A surface Co atom (bonded to 7 Si, and to S of the adsorbate; 0.3 Å below the adsorbate-free surface's top heavy atom) beside intact adsorbed BuSH on clean CoSi2(111) with the surface stacking sequence Si/Co/Si (surface coverage 0.91 nm⁻²) was studied in RPBE ΔSCF on r2SCAN+rVV10 geometries (remark: its lab check passed, but had no case like this; its calibration, in a metal, may not carry over), where its binding energy of the Co 2p3/2 photoemission line (zero at the Fermi level, calibrated using one measured line) equals 778.44 eV.
Within r2SCAN ΔSCF on r2SCAN+rVV10 geometries, a surface Co atom (bonded to 9 Co, and to 2 C of the adsorbate; 0.1 Å above the adsorbate-free surface's top heavy atom; one of 2 alike) beside intact adsorbed pyrrole on clean Co(0001) (surface coverage 1.19 nm⁻²) (remark: its lab check passed, but had no case like this; its calibration, in a metal, may not carry over; about the mean of a spin-split line) is found to have a binding energy of the Co 2p3/2 photoemission line (zero at the Fermi level, calibrated using one measured line) of 778.35 eV.